DFT results

Task: estimate the HSE06 hybrid DFT result for pyrite-type OsS2 [Pa-3] (on the r2SCAN structure).
Answer: calculated energy gap 0.8 eV
Measurements on it find an optical gap of 2.0 eV (pyrite, polycrystal).